Computed values

[DFT (r2SCAN)] Ce2O4Sr (space group P63/mmc): bulk modulus B = 102 GPa
[r²SCAN+rVV10] GaLiSe2 (space group P41212), (502) slab (remark: perhaps lowered by a distortion): surface formation energy = 0.53 J m⁻²
[DFT (r2SCAN)] Ag2FO3P (space group C2/c): crystallographic density D_x = 5.54 g/cm^3, energy relative to the most stable decomposition products = 4 meV per atom, cohesion energy = 4.23 eV per atom
[derived from HSE06, and from the study of doping limits (r²SCAN, against HSE06's band edges)] NaLiMgZn2Sn2S8 (space group P-4): doping-limit window width = 0.64 eV
[hybrid DFT (HSE06)] GaGe2LiNi4Zn4 (space group Imma): calculated band gap = 0.00 eV
[r²SCAN+rVV10] Mg2N7O2Sc2Ti5 (space group I4/mmm): formation enthalpy = -2.28 eV per atom
[DFT (r2SCAN)] BO3Rb3 (space group Cmcm): total magnetic moment per atom = 0.00 μB per atom
[hybrid DFT (HSE06)] Ba6Hf3S13 (space group P2): calculated band gap = 1.04 eV
[hybrid DFT (HSE06)] CrO3Sc (space group R-3): calculated smallest valence-to-conduction band separation at the same k-point = 4.79 eV, crystallographic density D_x = 4.53 g/cm^3, energy relative to the most stable decomposition products = 52 meV per atom
[DFT (r2SCAN)] Re5RuN2 (space group P2/m): volume = 12.1 Å^3/atom
[DFT (r2SCAN)] Mo2O4Rb (space group C2/c): bulk modulus B = 103 GPa
[DFT (r2SCAN)] Au12Ba11Bi12 (space group P6322) (remark: with spin-orbit coupling): energy relative to the most stable decomposition products = 31 meV per atom
[r²SCAN+rVV10] LaSb3S6 (space group P21/m), (10-1) surface: surface formation energy = 0.28 J m⁻²
[DFT (r2SCAN)] K6FeSi8 (space group P-1), no spin: formation enthalpy = 0.01 eV per atom
[DFT (r2SCAN)] V3Mn5Si16 (space group C2/m), (33-2) surface: surface formation energy = 1.86 J m⁻²
[DFT (r2SCAN)] Co4OsPt3 (space group P-6m2): total magnetic moment per atom = 1.18 μB per atom
[HSEsol] BeF2H2O6SSr2 (space group C2): volume = 11.8 Å^3/atom
[HSE06 with spin-orbit coupling] chalcopyrite In0.5Ga0.5As: minimum direct gap minus fundamental gap from HSE06 with spin-orbit coupling = 0.00 eV, HSE06 band gap reduction due to spin-orbit coupling = 0.12 eV
[DFT (r2SCAN)] AlB2O6Sc (space group R-3), neutral oxygen vacancy, in the oxygen-rich limit: defect formation energy = 7.03 eV
[DFT (r2SCAN)] B2BeIr5Mg2 (space group P4/mbm): crystallographic density D_x = 14.15 g/cm^3, energy relative to the most stable decomposition products = -40 meV per atom, cohesion energy = 6.08 eV per atom, density of states at the Fermi level = 0.35 per eV per atom
[DFT (r2SCAN)] BiSc3(BO3)4 (space group R32), (11-23) surface: surface formation energy = 1.06 J m⁻²
[DFT (r2SCAN)] Al3Na3Sb4 (space group I-43d): crystallographic density D_x = 4.15 g/cm^3, cohesion energy = 2.68 eV per atom
[r²SCAN+rVV10] Na2C2O4 (space group P21/c): total magnetic moment per atom = 0.00 μB per atom
[DFT (r2SCAN)] TaNb (space group P42/mmc), (221) surface: work function Φ = 3.84 eV